First-principles data

At the r²SCAN level, a free-standing 2.95 nm thick (001) film of NbAs (space group I4$_{1}$md) (20 at. layers, dissimilar faces, top Nb-term. with ordered O(ads), 8.3 at./nm², T = 300 K, I ∥ lower-conductance in-plane <100>, atomic-sphere-projected) shows a share of the ballistic conductance (layer 6 from the top, As) of 0.5 %, a share of the ballistic conductance (layer 7 from the top, Nb) of 3.6 %, a share of the ballistic conductance (layer 8 from the top, As) of 0.3 %, a share of the ballistic conductance (layer 9 from the top, Nb) of 3.0 %, a share of the ballistic conductance (layer 10 from the top, As) of 0.3 % and a share of the ballistic conductance (layer 11 from the top, Nb) of 3.6 %.
At the r²SCAN level, a free-standing 1.83 nm thick (101) film of Al$_{3}$Ti (space group I4/mmm) (tI8 D0₂₂ lattice, 21-layer slab cut 0.87 Å above the next Al layer, Al termination top and bottom, at 300 K, current parallel to [010], sphere-projected per atom) shows a share of the ballistic conductance (layer 1 from the top, Al) of 1.8 %, a share of the ballistic conductance (layer 2 from the top, Al) of 0.8 %, a share of the ballistic conductance (layer 3 from the top, Ti) of 18.2 %, a share of the ballistic conductance (layer 4 from the top, Al) of 1.0 %, a share of the ballistic conductance (layer 5 from the top, Al) of 0.9 % and a share of the ballistic conductance (layer 6 from the top, Al) of 0.7 %.
According to r²SCAN, a free-standing 1.07 nm thick (100) film of Al$_{2}$Sc (space group Fd$\bar{3}$m) (11-layer slab, both surfaces Al-terminated, T = 300 K, transport along the lower-conductance in-plane <110> direction, atomic-sphere projection) has a share of the ballistic conductance (layer 7 from the top, Al) of 2.4 %, a share of the ballistic conductance (layer 8 from the top, Sc) of 13.3 %, a share of the ballistic conductance (layer 9 from the top, Al) of 2.2 %, a share of the ballistic conductance (layer 10 from the top, Sc) of 12.5 % and a share of the ballistic conductance (layer 11 from the top, Al) of 3.7 %.